Computed values

| crystal | system | method | remark | quadrupole coupling C_Q of ¹⁷O [MHz] | field-gradient asymmetry η |
|---|---|---|---|---|---|
| InGaZnO4 (amorphous, quench rate = 270 K/ps) | O atom (bonded to 2 In and 1 Zn; 3.29 Å from the defect) at an O vacancy holding one H (charge +1; as H on metal; the missing O was bonded to 1 In, 1 Ga and 1 Zn; nearest metals Ga at 1.8 Å, Zn at 1.9 Å, In at 2.2 Å, Zn at 3.2 Å and Ga at 3.2 Å) | r2SCAN | such values missed their lab check; a learned potential made the glass | 3.19 | 0.45 |